{"compound": "melt-quenched amorphous InGaZnO4 (quench rate 3 K/ps)", "system": "O atom (bonded to 2 In and 2 Zn; 3.13 Å from the defect) at an O vacancy holding one H (charge -1; as H on metal; the missing O was bonded to 2 In, 1 Ga and 1 Zn; nearest metals Zn at 1.7 Å, Ga at 1.7 Å, In at 2.0 Å, In at 2.3 Å and Zn at 3.2 Å)", "method": "HSE06 on r2SCAN geometries", "remark": "such values missed their lab check; a learned potential made the glass; it may ionize in a larger cell; metals trap two of the electrons, and in HSE06 such forms are almost never as stable as charge +1", "¹⁷O quadrupole coupling C_Q (eQV_zz/h) [MHz]": -2.77}